[DFT-PBEsol] α-cristobalite SiO2(101) with 4.9 single silanols per nm², band of the symmetric C-H stretch of CH3 bonded to O (3 modes per cell) at the reacting site after the step O-H* + Hf(OMe)4 → O-Hf(OMe)3* + MeOH, 1.6 nm² cell (remark: the product may have lower forms): mean length of the stretching bonds = 1.106 Å
[rev-vdW-DF2] Si(110) covered with hydrogen except at the reacting site, band of the Si-H stretch of SiH bonded to three Si (one mode per cell) at the reacting site after the step SiH3* → SiH* + H2(g) (at two bonded surface atoms (Si-SiH3 and Si-H)), cell area 1.3 nm² (remark: the product may have lower forms): mean length of the stretching bonds = 1.505 Å